PBEsol+D3(BJ) run on Zn4Se2STe (Pmm2) finished: calculated E_gap = 0.9 eV